Simulation summary

| crystal | system | method | remark | quadrupole coupling C_Q of ¹⁷O [MHz] |
|---|---|---|---|---|
| amorphous InGaZnO4 of low density (5.24 g/cm³) | O atom (bonded to 1 Ga and 2 Zn at 1.82 to 1.96 Å), defect-free, quenched sample 7 | r2SCAN with semicore states | such values missed their lab check; a learned potential made the glass | 3.60 |